Simulation summary

GGA-PBEsol gives randomly placed H atoms on N sites in Mo2N (space group I41/amd) (6.2 per 100 lattice sites, or 19% of the N sites) (remark: the perfect host distorts too; even the perfect host changes shape in PBEsol, so it may not keep this structure) a shortest distance from H to the nearest H of 2.79 Å, a shortest distance from H to the nearest N of 2.86 Å, a shortest distance from H to the nearest Mo of 1.95 Å, a shortest distance from N to the nearest N of 2.75 Å, a shortest distance from N to the nearest Mo of 2.05 Å and a shortest distance from Mo to the nearest Mo of 2.66 Å.

GGA-PBEsol predicts that randomly placed interstitial H atoms in cubic molybdenum (space group Im3̄m) (defect-to-lattice-site ratio 12.0:100) has a shortest distance from H to the nearest H of 2.16 Å, a shortest distance from H to the nearest Mo of 1.81 Å and a shortest distance from Mo to the nearest Mo of 2.57 Å.

GGA-PBEsol predicts that randomly placed H atoms on N sites in TiN (space group Fm-3m) (12.0 per 100 lattice sites, or 24% of the N sites) has a shortest distance from H to the nearest H of 2.90 Å, a shortest distance from H to the nearest N of 2.89 Å, a shortest distance from H to the nearest Ti of 2.00 Å, a shortest distance from N to the nearest N of 2.94 Å, a shortest distance from N to the nearest Ti of 2.01 Å and a shortest distance from Ti to the nearest Ti of 2.83 Å.

GGA-PBEsol gives randomly placed interstitial H atoms in Ta (space group Im-3m) (6.0 per 100 lattice sites) a shortest distance from H to the nearest H of 2.30 Å, a shortest distance from H to the nearest Ta of 1.89 Å and a shortest distance from Ta to the nearest Ta of 2.73 Å.

GGA-PBEsol gives randomly placed H atoms on N sites in trigonal ditantalum nitride (space group P3̄m1) (N-site fraction 9%, overall site fraction 3.0/100) a shortest distance from H to the nearest H of 2.92 Å, a shortest distance from H to the nearest N of 3.02 Å, a shortest distance from H to the nearest Ta of 2.11 Å, a shortest distance from N to the nearest N of 3.03 Å, a shortest distance from N to the nearest Ta of 2.13 Å and a shortest distance from Ta to the nearest Ta of 2.93 Å.